{"formula": "aqueous cleavage of the Si-C bond of Si(OH)3-CH2OH (a cluster model of a low-k film, as made or after a plasma) by water", "case": "in neat water with 3 additional explicit waters, associative route", "xc": "LC-ωPBE-D3(BJ)/SMD//B3LYP-D4", "remark": "this method missed its lab check", "free energy of the pre-reaction complex with respect to the isolated reactants at 25 °C [kJ/mol]": 14.4, "G(adduct intermediate) − G(separated reactants) at 25 °C [kJ/mol]": 85.2, "ΔG of TS2 vs. separated reactants (Si–C cleavage + H transfer, 25 °C) [kJ/mol]": 182.6, "ΔG(separated reactants → product complex) at 25 °C [kJ/mol]": -98.8}
{"formula": "the aqueous cleavage of the In-P bond of In(OH)2(H2O)-PH2 (a cluster model of InP) by water (helped by NH3)", "case": "3 further explicit waters, etchant at 1 mol/L, hydrolysis", "xc": "ωB97M-V/SMD//B3LYP-D4", "remark": "this method missed its lab check; includes the metal's uptake of water; the metal may hold too few waters", "free energy of the pre-reaction complex with respect to the isolated reactants at 25 °C [kJ/mol]": -8.4, "ΔG(TS1) vs. separated reactants (H transfer, 25 °C) [kJ/mol]": 84.1, "G_rel of the intermediate (bond retained, no new ligand but H₂O on the metal, T = 25 °C, isolated reactants as zero) [kJ/mol]": 31.5, "ΔG(separated reactants → product complex) at 25 °C [kJ/mol]": 22.7}
{"formula": "aqueous cleavage of the Si-H bond of Si(OH)-H on an edge of a ten-atom cage cut from silicon and capped with H, as on a (100) face (a cluster model of silicon) by HF2⁻", "case": "with 3 extra explicit water molecules and 1 M etchant, via an associative route", "xc": "ωB97M-V/SMD//B3LYP-D4", "remark": "this method missed its lab check", "free energy of the pre-reaction complex with respect to the isolated reactants at 25 °C [kJ/mol]": 18.9, "relative Gibbs free energy of TS1 (Si-F bond forming and 2 H transfers, 25 °C, separated reactants set to zero) [kJ/mol]": 50.2, "G(adduct intermediate) − G(separated reactants) at 25 °C [kJ/mol]": 34.9, "ΔG‡ of TS2 measured from the separated reactants at 25 °C (Si–H scission and 2 H transfers) [kJ/mol]": 75.6, "ΔG(separated reactants → product complex) at 25 °C [kJ/mol]": -66.8}
{"formula": "aqueous cleavage of the Si-N bond of SiF3-NHSiH3 (a cluster model of silicon nitride) by acetic acid", "case": "with 3 extra explicit water molecules and 1 M etchant, via an associative route", "xc": "ωB97M-V/SMD//B3LYP-D4", "remark": "this method missed its lab check", "free energy of the pre-reaction complex with respect to the isolated reactants at 25 °C [kJ/mol]": 22.8, "ΔG(INT1, adduct) at 25 °C relative to separated reactants [kJ/mol]": 12.2, "Gibbs free energy change from the separated reactants to the second intermediate, an adduct, at 25 °C [kJ/mol]": 18.8, "Gibbs free energy change for forming the third intermediate (adduct) from the isolated reactants at 25 °C [kJ/mol]": -11.5, "ΔG(TS4) vs. separated reactants (Si-O formation, 25 °C) [kJ/mol]": 7.5, "ΔG for forming the fourth intermediate, an adduct, from the isolated reactants at 25 °C [kJ/mol]": -8.6}
{"formula": "reaction of NH2OH, via its O atom, with the SiO2 cluster model Si(OH)2F-OSi(OH)3 that breaks the Si–O bond in aqueous solution", "case": "with 3 extra explicit water molecules and 1 M etchant, via an associative route", "xc": "LC-ωPBE-D3(BJ)/SMD//B3LYP-D4", "remark": "this method missed its lab check", "free energy of the pre-reaction complex with respect to the isolated reactants at 25 °C [kJ/mol]": 4.8, "Gibbs free energy of the first transition state (Si-O bond formation) relative to the separated reactants at 25 °C [kJ/mol]": 27.7, "ΔG(INT1, adduct) at 25 °C relative to separated reactants [kJ/mol]": 5.8, "Gibbs free energy change from the separated reactants to the second intermediate, an adduct, at 25 °C [kJ/mol]": 69.0, "ΔG‡ for Si-O bond cleavage via TS3 measured from the separated reactants at 25 °C [kJ/mol]": 75.9, "ΔG(separated reactants → product complex) at 25 °C [kJ/mol]": 36.8}
{"formula": "the aqueous cleavage of the Ge-H bond of GeH(GeH3)2-H (a cluster model of germanium) by H3PO4", "case": "3 further explicit waters, etchant at 1 mol/L, direct path with no adduct", "xc": "PBE0-D3(BJ)/SMD//B3LYP-D4", "remark": "this method missed its lab check", "free energy of the pre-reaction complex with respect to the isolated reactants at 25 °C [kJ/mol]": 28.6, "transition-state Gibbs energy with respect to the separated reactants at 25 °C (Ge-O bond forming, Ge-H bond breaking, 3 hydrogen transfers) [kJ/mol]": 144.2, "ΔG(separated reactants → product complex) at 25 °C [kJ/mol]": 18.4}
{"formula": "oxidation by aqueous HO2⁻ of the Si-Si bond at a (100)-like SiHF-Si edge site of the H-terminated Si10 cage model of silicon", "case": "microsolvated by 3 additional H2O, c(etchant) = 1 mol/L, oxidation in multiple steps", "xc": "ωB97M-V/SMD//B3LYP-D4", "remark": "this method missed its lab check", "free energy of the pre-reaction complex with respect to the isolated reactants at 25 °C [kJ/mol]": 19.2, "G(adduct intermediate) − G(separated reactants) at 25 °C [kJ/mol]": -38.2, "Gibbs free energy change from the separate reactants to transition state 2 (Si–O bond formation, Si–Si and O–O bond rupture, H transfer) at 25 °C [kJ/mol]": -9.2, "ΔG(separated reactants → product complex) at 25 °C [kJ/mol]": -532.8}
{"formula": "aqueous-phase H2O2 oxidation of the SiHF2-SiH3 cluster model of Si at its Si-Si bond", "case": "microsolvated by 3 additional H2O, c(etchant) = 1 mol/L, oxidation in multiple steps", "xc": "LC-ωPBE-D3(BJ)/SMD//B3LYP-D4", "remark": "this method missed its lab check", "free energy of the pre-reaction complex with respect to the isolated reactants at 25 °C [kJ/mol]": 29.5, "relative Gibbs energy of TS1 (Si-O bond forming and H transfer, 25 °C, separated reactants taken as zero) [kJ/mol]": 35.6, "G(adduct intermediate) − G(separated reactants) at 25 °C [kJ/mol]": 32.5, "Gibbs free energy change from the separate reactants to transition state 2 (Si–O bond formation, Si–Si and O–O bond rupture, H transfer) at 25 °C [kJ/mol]": 76.2, "ΔG(separated reactants → product complex) at 25 °C [kJ/mol]": -506.4}
{"formula": "aqueous cleavage of the Si-O bond of Si(CH2Cl)(OH)2-OSiH3 (a cluster model of a low-k film or a silane's monolayer) by HF with H3O⁺", "case": "associative mechanism, 3 additional explicit waters, preformed etchant complex at 1 mol/L", "xc": "ωB97M-V/C-PCM//B3LYP-D4", "remark": "this method missed its lab check", "free energy of the pre-reaction complex with respect to the isolated reactants at 25 °C [kJ/mol]": 20.4, "relative Gibbs free energy of TS1 (Si-F bond forming and 3 H transfers, 25 °C, separated reactants set to zero) [kJ/mol]": 78.5, "ΔG(INT1, adduct) at 25 °C relative to separated reactants [kJ/mol]": 24.1, "Gibbs free energy change from the separated reactants to the second intermediate, an adduct, at 25 °C [kJ/mol]": 36.6, "free energy of the H-transfer transition state TS3 relative to the isolated reactants at 25 °C [kJ/mol]": 40.4, "Gibbs free energy change for forming the third intermediate (adduct) from the isolated reactants at 25 °C [kJ/mol]": 39.2}
{"formula": "Ge cluster model Ge(GeH3)2(OH)-GeH3 undergoing Ge-Ge oxidation by peroxyacetic acid in water", "case": "oxidation in a single elementary step, 1 molar etchant, 3 more waters included explicitly", "xc": "LC-ωPBE-D3(BJ)/SMD//B3LYP-D4", "remark": "this method missed its lab check", "free energy of the pre-reaction complex with respect to the isolated reactants at 25 °C [kJ/mol]": 14.8, "Gibbs energy of the transition state relative to the separated reactants (3 Ge-O bonds form, Ge-Ge breaks and O-O breaks, 25 °C) [kJ/mol]": 157.0, "ΔG(separated reactants → product complex) at 25 °C [kJ/mol]": -361.0}
{"formula": "aqueous cleavage of the B-N bond of B(OH)2-NHB(NH2)2 (a cluster model of boron nitride) by HF", "case": "with 3 extra explicit water molecules and 1 M etchant, via an associative route", "xc": "PBE0-D3(BJ)/SMD//B3LYP-D4", "remark": "this method missed its lab check", "free energy of the pre-reaction complex with respect to the isolated reactants at 25 °C [kJ/mol]": 6.1, "Gibbs free energy of the first transition state (B-F bond formation) relative to the separated reactants at 25 °C [kJ/mol]": 62.4, "G(adduct intermediate) − G(separated reactants) at 25 °C [kJ/mol]": -8.5, "Gibbs free energy change ΔG on going from the separated reactants to the second TS (B–N scission) at 25 °C [kJ/mol]": 13.6, "ΔG(separated reactants → product complex) at 25 °C [kJ/mol]": -13.5}
{"formula": "neutral Si–N hydrolysis of Si(NH2)3-NHSiH3 (Si3N4 cluster model) in water", "case": "in neat water with 3 additional explicit waters, associative route", "xc": "DLPNO-CCSD(T)/CBS//B3LYP-D4 plus ωB97M-V/SMD solvation", "remark": "this method missed its lab check", "free energy of the pre-reaction complex with respect to the isolated reactants at 25 °C [kJ/mol]": 15.2, "Gibbs free energy of the first transition state (Si-O bond formation) relative to the separated reactants at 25 °C [kJ/mol]": 85.9, "ΔG(INT1, adduct) at 25 °C relative to separated reactants [kJ/mol]": -4.2, "G(TS2) − G(separated reactants) for H transfer at 25 °C [kJ/mol]": 42.5, "Gibbs free energy change from the separated reactants to the second intermediate, an adduct, at 25 °C [kJ/mol]": 39.4, "Gibbs free energy change for forming the third intermediate (adduct) from the isolated reactants at 25 °C [kJ/mol]": 19.9}